First-principles data

| formula | space group | method | elastic stiffness constant C33 [GPa] | elastic stiffness constant C44 [GPa] | νH |
|---|---|---|---|---|---|
| Al1 Hf1 Pd5 | P4/mmm, no. 123 | optB88-vdW | 222.1 | 72.51 | 0.317 |